Computed values

compound & symmetry & case & expt. & functional & remark & result \\
\hline
CaSn2 & P-3m1, #164 & - & - & optPBE-vdW & - & ΔH_f -0.46 eV atom⁻¹ \\
Ca10MgCd & I4/mmm & - & - & rev-vdW-DF2 & doubtful: it includes the strain energy of another functional's geometry & ΔH_f -0.07 eV atom⁻¹ \\
Hf2CN4 & P-3m1, #164 & - & - & vdW-DF & - & hole effective mass (harmonic mean over directions) 1.326 m0 \\
ordered BiInS0.5Te2.5 & R3m, #160 & - & - & HSE06 & - & calculated direct band gap 1.118 eV; hole effective mass (harmonic mean over directions) 0.442 m0 \\
GdSnAl3 & I4mm, #107 & - & - & PBEsol & - & lowest zone-centre optic mode frequency (negative when imaginary) 72.56 cm⁻¹ \\
NaZnIrH6 & F-43m, #216 & - & - & TASK & - & calculated direct band gap 4.759 eV \\
ordered Ba0.5Ca0.5Sr2InO & I4/mmm, #139 & - & - & r2SCAN & - & lowest zone-centre optic mode frequency (negative when imaginary) 21.85 cm⁻¹ \\
ScGaAl2N4 & Cmmm & +1% biaxial strain in the (100) plane & - & HSE06+BSE & - & n(589 nm) with excitonic effects 2.603 \\
LaNiO3 & Imma, #74 & +0.75% shear, axes [010] and [001] & - & PBEsol+DMFT & - & largest long-lived d-shell local moment in the paramagnetic state 0.553 Bohr magnetons; largest instantaneous d-electron local moment 1.345 Bohr magnetons; quasi-particle mass in units of the bare band mass 2.609 \\
ordered RbKSe0.25S0.75 & Pm, #6 & - & - & optB88-vdW & doubtful: it includes the strain energy of another functional's geometry & mixing enthalpy with respect to Pnma RbKS and Pnma RbKSe 2.166 meV per atom \\
AlFBrI & R3m & on the lattice of ScFBrI & - & DD-PBE0 & - & calculated bandgap 2.66 eV \\
CaSnTe2 & P4/mmm, #123 & - & - & PBEsol & without LO-TO splitting & highest optical phonon frequency at Γ 172 cm⁻¹ \\
LiAgS & Cmme, #67 & - & - & r2SCAN-L & - & cell volume per atom 18.9 Å³/atom \\
NaCdP & P4/nmm, #129 & - & - & HSE06 & - & ΔH_f -0.35 eV atom⁻¹ \\
LiMgAu2 & Cmmm, #65 & - & - & r2SCAN & - & electronic density of states near the Fermi level (within about 0.4 eV) 0.259 states/eV per atom; maximum zone-centre vibrational frequency of the computational cell 371.9 cm⁻¹ \\
In4GaP3As2 & R3m & -1.5% uniaxial strain along [11-20] & - & GFN1-xTB (tight binding) & - & cell volume per atom 25.8 Å³/atom \\
Ga4B2As3Sb3 & P3m1, #156 & (0001) plane strained biaxially by +0.5% & - & N12 & - & strain energy E_s 0.427 meV per atom; average in-plane stress (tensile positive) 0.670 GPa \\
LaFe2Si2 & I4/mmm, #139 & - & - & SevenNet-l3i5 (machine-learned potential) & - & lowest zone-centre optic mode frequency (negative when imaginary) 120.7 cm⁻¹ \\
ordered Hf0.5Zr0.5GeO4 & Cm, #8 & - & - & HSE06 & - & avg. NN distance at the Zr site (6 neighbors) 2.081 Å \\
pyrochlore-type scandium pyrosilicate & - & biaxially strained by -3% in the (111) plane, cell otherwise fixed & - & r2SCAN+D3(BJ)-ATM & without LO-TO splitting & highest optical phonon frequency at Γ 982 cm⁻¹ \\
C15 TiCo2 & - & - & - & r2SCAN & - & lowest zone-centre optic mode frequency (negative when imaginary) 16.74 cm⁻¹ \\
Ca2ZnO3 & P-3m1, #164 & - & - & r2SCAN & without LO-TO splitting & highest optical phonon frequency at Γ 534 cm⁻¹ \\
antifluorite K2O & Fm-3m & - & density 2.3 g/cm³ (298 K), a = 6.44 Å (fluorite, X-ray diffraction) & r2SCAN & - & volumetric mass density 2.418 g/cc; average nearest-neighbour interatomic distance 2.759 Å; a-axis lattice constant 6.372 Å; avg. NN distance at the K site (4 neighbors) 2.759 Å \\
3R-MoSSe & R3m & - & - & vdW-DF & - & calculated direct band gap 1.574 eV \\
NaO (disodium peroxide) & P-6m2, #187 & - & - & r2SCAN+D3(BJ)-ATM & - & low-frequency dielectric constant 6.0 \\
CdIn2SiN4 & I-42m, #121 & at 15 GPa & - & MACE-MPA-0 (machine-learned potential) & - & cell volume per atom 12.7 Å³/atom \\
LiSrSb & P4/nmm, #129 & - & - & PBEsol & doubtful & hole effective mass (harmonic mean over directions) 0.265 m0 \\
ordered Ge0.25Si0.75 & P-6m2, #187 & - & - & r2SCAN & - & second-order elastic constant C33 216.2 GPa; second-order elastic constant C44 52.43 GPa; polycrystalline Poisson's ratio ν (Hill average) 0.208; Vickers hardness H_V from an empirical formula 9.994 GPa; polycrystalline longitudinal sound velocity 7.549 km s⁻¹; polycrystalline transverse sound velocity 4.585 km s⁻¹ \\
Ga2AlBP4 & Amm2 & - & - & HSE06 & - & calculated direct band gap 1.742 eV \\
MnSiAl & P42/mmc, #131 & - & - & PBEsol & - & volumetric mass density 4.299 g/cc; average nearest-neighbour interatomic distance 2.404 Å; a-axis lattice constant 4.046 Å; c lattice constant 5.191 Å; avg. NN distance at the Si site (6 neighbors) 2.467 Å \\
Hf2Ge & I4/mcm, #140 & +1.5% uniaxial strain parallel to [100] & - & r2SCAN & - & Drude plasma energy ħω_p averaged over directions 3.734 eV; ⟨ρλ⟩ (orientational average) 19.78 10⁻¹⁶ Ω m²; strain energy E_s 3.048 meV per atom; σ_uniaxial (tensile > 0) 3.380 GPa \\
Ca4O3F2 & C2/m & - & - & r2SCAN+D4 & - & calculated direct band gap 4.710 eV \\